compound & symmetry & system & theory & remark & result \\
\hline
amorphous In-Zn oxide (In:Zn = 1:5) & - & O atom (neighbours Zn at 1.95 Å (which has 4 O), Zn at 2.04 Å (5 O), In at 2.15 Å (5 O), In at 2.24 Å (4 O); 2.93 Å from the defect) at an O vacancy holding one H (charge -1; as H on metal; the missing O was bonded to 3 In; nearest metals In at 2.1 Å, In at 2.1 Å, In at 2.3 Å, In at 3.5 Å and Zn at 3.5 Å) & HSE06 on r²SCAN geometries & such values missed their lab check; a learned potential made the glass; it may ionize in a larger cell; metals trap two of the electrons, and in HSE06 such forms are almost never as stable as charge +1; the sign means little, as η is near 1 & electric quadrupole coupling constant C_Q of the O-17 nucleus 1.68 MHz; quadrupolar asymmetry parameter η_Q 0.91 \\
V_O with two trapped H atoms in a-InGaZnO4 quenched at 3 K/ps & - & Fermi energy set to the CBM, with respect to ½O2 and ½H2 & r²SCAN & a learned potential made the glass; not checked against measurements & standard deviation of the formation energy over sites, charge state +2 0.42 eV; standard deviation of the formation energy over sites, charge state 0 0.43 eV \\
reaction C2H4* → 2 CH2* on Si-terminated hexagonal MoSi2(10-11) & - & - & RPBE//rev-vdW-DF2 & a much lower path may exist & activation energy from the adsorbed reactant 1.75 eV; saddle-point energy with respect to the gaseous reactant 0.86 eV \\
barium-doped HfO2 in the polar Pca2_1 phase, Ba on 3.12% of cation sites with compensating V_O on 1.56% of O sites & - & (111) film with ε_xx = ε_yy = 0% in the film plane, one quasirandom Hf31BaO63 supercell, monodomain, index 1 for the long axis, index 3 for the polarization direction relative to fluorite & LDA & not checked against measurements & C11 407 GPa; C22 379 GPa; C33 375 GPa; C23 127 GPa; C13 127 GPa; C12 158 GPa \\
gaseous TiMeF3 & - & name: trifluoro(methyl)titanium & binary-encounter-Bethe (BEB) theory on Hartree-Fock orbitals with an ωB97M-V threshold & not checked against measurements; Hartree-Fock's electronic state may differ from DFT's & maximum of the total ionization cross section σ_ion(E) for electron collisions 8.20 Å²; electron energy at the peak of the ionisation cross section 106 eV \\
w-AlN & - & complex formed by a nitrogen interstitial and a germanium-for-aluminum substitution, charge -2, atom: Ge with 4 N at 1.76 to 1.91 Å, part of the defect & r²SCAN & - & net Bader charge on Ge in the ground state 1.95 e \\
amorphous TiO2 with 4.1 OH per nm² & - & reaction C4H9S* + H2O → BuSH + OH* at a full inhibitor layer of butanethiol (bound by BuSH + OH* → C4H9S* + H2O; 2.7 per nm²), 1.46 nm² cell & rev-vdW-DF2//r²SCAN+rVV10 & r2SCAN+rVV10 missed its lab check on layers' densities and losses; one patch of a glass that a learned potential made & energy barrier with respect to the adsorbed state 0.66 eV; apparent barrier (transition state vs. separated reactants) -0.10 eV; reaction energy to the adsorbed products, relative to the separated reactants -0.72 eV; overall energy change of reaction from isolated reactants to isolated products 0.14 eV; reaction energy for desorption of the gaseous product 0.86 eV \\
gas-phase dissociative electron attachment e⁻ + AlMe2(NiPr2) → AlMe(NiPr2) + CH3⁻ & - & - & ωB97M-V//ωB97X-D3(BJ) & not checked against measurements & thermodynamic threshold (T = 0 K) 3.64 eV \\
gaseous HfCl3(StBu)⁻ & - & doublet, anion of: (tert-butanethiolato)trichlorohafnium & ωB97X-D3(BJ) & - & Hirshfeld spin population on the tert-butanethiolato ligand 0.12 \\
gas-phase dissociative electron attachment e⁻ + PMe2Ph → PMe2⁻ + Ph & - & - & PBE0-D3(BJ)//ωB97X-D3(BJ) & not checked against measurements & thermodynamic threshold (T = 0 K) 2.99 eV \\
*MoO(NH)Cl2 → *MoO(HCl)NCl on β-Mo2N(001) (Mo/N termination) & - & - & harmonic transition-state theory on optB88-vdW//rev-vdW-DF2 & the same calculation in rev-vdW-DF2 missed its lab check on barriers; a bond is so stretched that an adsorbate may be little more than its pieces & log10(k_rev/s⁻¹) at 300 °C 11.5 \\
substrate-free film of 5 cation layers cut parallel to (10-10) from a wurtzite-type GaN crystal (P63mc) & - & pristine surface & PBEsol on r²SCAN+rVV10 geometries & not checked against measurements & surface energy (mean of both faces) 1.77 J/m²; energy referenced to the bulk hexagonal wurtzite (P63mc) crystal 365.2 meV per cation; absolute difference in E_vac between the top and bottom surfaces 0.00 eV \\
Si & Fd-3m & interstitial K at the coherent twin boundary on (111), charge +1, relative to its lowest site in the bulk & r²SCAN (VASP) & not checked against measurements & site energy at 0.0 Å from the fault center with 6 Si neighbors -1.605 eV; site energy at 2.8 Å from the fault center with 10 Si neighbors -0.002 eV; site energy at 3.5 Å from the fault center with 10 Si neighbors -0.001 eV; site energy at 5.9 Å from the fault center with 10 Si neighbors 0.001 eV \\
the gas-phase dissociative electron attachment e⁻ + HfCl4(CO) → HfCl3(CO)⁻ + Cl & - & - & PBE0-D3(BJ)//ωB97X-D3(BJ) & not checked against measurements & thermodynamic threshold (T = 0 K) 2.23 eV \\
gas-phase reaction [BMe2(NMe2)]2 → 2 BMe2(NMe2) & - & - & CCSD(T)//PBE0-D3(BJ) & not checked against measurements & dissociation enthalpy at 298 K 56.6 kJ/mol \\
W2 cluster adsorbed on monolayer MoSe2 & - & lowest-energy flat-lying configuration & r²SCAN+rVV10 & - & minimum W–W distance within the cluster 2.14 Å; d_min to surface Se 2.60 Å; overall charge state of the cluster from Bader charge analysis 0.53 e; Hirshfeld net spin population N↑ − N↓ of the cluster 0.2 μ_B; energy to detach the cluster from the support with its shape held frozen (positive if bound) 1.92 eV \\
pristine Mo(110) & - & surface Mo atom (bonded to 10 Mo, and to N of the adsorbate; 0.1 Å above the adsorbate-free surface's top heavy atom; one of 4 alike) beside the adsorbed product of the step N2H4 → NH2* + NH2* (N2H4 dissociates at its N-N bond), adsorbed at a surface density of 0.89 × 10¹⁴ per cm² & r²SCAN ΔSCF on r²SCAN+rVV10 geometries & the product may have lower forms & BE(Mo 3d5/2) relative to the Fermi edge with single-line experimental calibration 227.75 eV; Mo 3d5/2 BE shift from the substrate signal -0.15 eV; initial-state term of ΔE_B(Mo 3d5/2) relative to the substrate line -0.04 eV; final-state contribution to the Mo 3d5/2 core-level shift relative to the substrate peak -0.11 eV \\
[In(C2H7NO)(OH)(H2O)3]2+ (solvent: water) & - & distorted octahedral, singlet, ligand bound by 1 alcohol OH and 1 amine N, protonated at coordinated alcohol O; ligand, in any protonation state: ethanolamine & B3LYP-D4/C-PCM with no outer waters & - & highest harmonic frequency 3806 cm^-1 \\
amorphous Ga-Zn oxide (Ga:Zn = 5:1) & - & O atom (bonded to 2 Ga and 1 Zn; 3.06 Å from the defect) at an O vacancy holding one H (charge -1; as H on metal; the missing O was bonded to 3 Ga; nearest metals Ga at 1.5 Å, Ga at 1.7 Å, Ga at 1.9 Å, Ga at 3.3 Å and Ga at 3.5 Å) & r²SCAN & not checked against measurements; a learned potential made the glass; metals trap two of the electrons, and in HSE06 such forms are almost never as stable as charge +1; without the cell's charged background, about 0.2 eV higher per unit of positive charge; with the core hole its sign may differ & O 1s binding energy shift in the initial-state approximation, relative to the O mean in the pristine film -0.04 eV; initial-state ΔBE(O 1s) vs. the same atom without the defect -0.40 eV \\
Pca2_1 HfO2 (011) slab in vacuum (4 cation layers) & - & polarization along c, per 37 Å² cell: 3 H2O on each side, 1 H⁺ removed from the positive side and added to the negative side & PBEsol on r²SCAN+rVV10 geometries & not checked against measurements & surface energy (mean of both faces, relative to the crystal and free H2O at 0 K) -0.26 J/m²; energy with respect to the bulk monoclinic (P21/c) phase and isolated H2O at 0 K -88.3 meV per cation; bulk energy of the parent phase with respect to monoclinic P21/c bulk 60.0 meV per cation; total adsorption energy E_ads of H2O per cell, referenced to the clean film (negative = exothermic) -9.285 eV \\
pristine W(110) & - & surface W atom (bonded to 10 W, and to O of the adsorbate; 0.3 Å above the adsorbate-free surface's top heavy atom) beside reacted Si(OEt)4 (split into C6H15O3Si (on W) and C2H5O (on W)), adsorbed at a surface density of 0.88 × 10¹⁴ per cm² & RPBE ΔSCF on r²SCAN+rVV10 geometries & its lab check passed, but had no case like this; other products may be lower & BE(W 4f7/2) relative to the Fermi edge with single-line experimental calibration 31.83 eV; W 4f7/2 BE shift from the substrate signal 0.44 eV \\
the gas-phase reaction Ta(nBu)Cl4 → TaHCl4 + C4H8 & - & C4H8: 1-butene & CCSD(T)//PBE0-D3(BJ) & not checked against measurements; the saddle lies below the separated products & one-step enthalpic barrier at 298 K 87.1 kJ/mol \\
bare Ru(0001) surface & - & RuO4 adsorbed on a full inhibitor layer of acetic acid (bound by AcOH → C2H3O2* + ½ H2; 7.6 per nm²), less one molecule per cell,, cell footprint 1.57 nm², gas pressure set to 10 Pa & transition-state theory on optB88-vdW//r²SCAN+rVV10 & not checked against measurements; its electronic state is in doubt; with estimated vibrations & log10 of the equilibrium fractional coverage by the intact molecule at 250 °C, ignoring reactions 0.0 \\
CH3O on Si-terminated HfSi(210) (b < c < a setting) & - & - & rev-vdW-DF2 & - & net Bader charge of the adsorbate -0.57 e; Δφ on adsorption at 1.07 nm² per adsorbate -0.22 eV; highest harmonic wavenumber of the adsorbate 2964 cm^-1 \\
a free-standing (001) film of 5 cation layers cut from α-PbO2-type (Pbcn) GeO2 & - & indexed on a 4.3 × 5.3 × 4.8 Å cell, bare & r²SCAN+rVV10 & not checked against measurements & surface energy (mean of both faces) 1.71 J/m²; formation energy from the bulk rutile polymorph (P42/mnm) 589.8 meV per cation; bulk energy difference ΔE (parent crystal minus P42/mnm rutile) 99.7 meV per cation; absolute difference in E_vac between the top and bottom surfaces 0.00 eV \\
gaseous Au(NH3) & - & name: amminegold & ωB97M-V without VV10//ωB97X-D3(BJ) & not checked against measurements & isotropic static electronic polarizability 9.15 Å3 \\
amorphous In-Ga-Zn-O (In:Ga:Zn = 1:3:2) & - & In atom (with a share of the trapped electrons; neighbours O at 2.20, 2.27 and 2.35 Å; nearest metal Zn at 2.88 Å; 3.05 Å from the defect) at interstitial H (charge -1; as a hydroxyl; nearest metals Ga at 2.4 Å, Zn at 2.5 Å, In at 3.1 Å, Ga at 3.4 Å and Zn at 3.7 Å) & HSE06 ΔSCF on r²SCAN geometries & not checked against measurements; a learned potential made the glass; it may ionize in a larger cell; metals trap two of the electrons, and in HSE06 such forms are almost never as stable as charge +1; without the cell's charged background, about 0.2 eV higher per unit of positive charge & In 3d XPS binding energy shift vs. the mean over In atoms in the defect-free film -1.05 eV \\
amorphous In-Ga-Zn-O (In:Ga:Zn = 2:1:1) & - & In atom (bonded to 6 O; 2.68 Å from the defect) at interstitial H (charge -1; as a hydroxyl; nearest metals Ga at 2.3 Å, Zn at 2.5 Å, In at 2.7 Å, In at 2.8 Å and Zn at 2.8 Å) & LAK on r²SCAN geometries & such values missed their lab check, which had only other elements; a learned potential made the glass; it may ionize in a larger cell; metals trap two of the electrons, and in HSE06 such forms are almost never as stable as charge +1; includes a lasting rearrangement of the glass & ¹¹⁵In NMR quadrupolar coupling parameter C_Q 139 MHz \\
the reaction Al(CH3CH(CH2)CH3)2* + Co(tmeda)Cl2* → Al(CH3CH(CH2)CH3)2Cl* + Co(tmeda)Cl* on Al/Co-terminated CoAl(110) & - & tmeda: tetramethylethylenediamine & optB88-vdW//rev-vdW-DF2 & the same calculation in rev-vdW-DF2 missed its lab check; close to its periodic image, so may depend on the cell's size; no saddle, as the path falls straight to the products; the top lies below the separated reactants or products & ΔE_max of the proposed path vs. separately adsorbed reactants -0.57 eV \\
VF3 & R-3c & - & optB88-vdW//rev-vdW-DF2 & not checked against measurements; open d shells are described poorly without a U & heat of formation at 298 K from solid vanadium and F2 gas at 1 bar, with harmonic phonons -3.056 eV/atom \\
superlattice of alternating rutile TiO2 and GeO2 layers in the (001) orientation & - & 3 and 3 cation planes in turn, stress-free, space group Amm2, the ideal rutile cell's axes a ≤ b, single domain at 0 K and fixed strain & GGA-PBEsol & the same calculation in r2SCAN+rVV10 missed its lab check; the cell is polar, so this may be a frozen ferroelectric's response; undoped rutile TiO2 comes out much too soft & cross-plane relative permittivity ε_r between applied fields of ±1 MV/cm 26.9; field-induced out-of-plane polarization at 1 MV/cm 2.29 μC/cm²; stored energy density ∫E dP from 0 to 1 MV/cm normal to the layers 1.14 J/cm³ \\
a Si dangling bond (backed by two C and one N) near the interface of nitrided SiO2 on 4H-SiC(11-20) & - & 0.6 Å into the 4H-SiC from interface 2, total charge 0, reaction: Si-H → bare Si + H in a nearby bond & HSE06 + transition-state theory with a kT/h prefactor & one path at one site in one model; the bonds that change differ from those named; this method missed its lab check & log₁₀ of the forward reaction rate (s⁻¹) including zero-point energy at 125 °C -26.8; log₁₀ of the forward reaction rate (s⁻¹) including zero-point energy at 400 °C -10.4; log10 k_−1 (k_−1 in s⁻¹, reverse step, ZPE-corrected) at 125 °C 7.6; log10 k_−1 (k_−1 in s⁻¹, reverse step, ZPE-corrected) at 400 °C 10.0 \\